amorphous InGaZnO4 with 6.9 OH per nm², Mo atom (bonded to 2 O and 2 Cl, and to 2 O of the surface) of intact adsorbed MoO2Cl2, coverage 0.86 per nm² by PBEsol ΔSCF on r2SCAN+rVV10 geometries (remark: its lab check passed, but had no case like this; one small patch, and a learned potential made the glass; the surface is metastable, as it has a lower form; partly dissociated, with a bond stretched by over 18%; its calibration, in a metal, may not carry over; at best metastable, as a reacted form is lower; a bond of the surface opens; less sure, as electrons probably drifted into a level that the hole pulls down; functionals disagree widely; less sure for a transition metal in a compound) => Mo 3d5/2 BE (vs. E_vac of the adsorbate-free surface, one-point calibration to experiment) 236.58 eV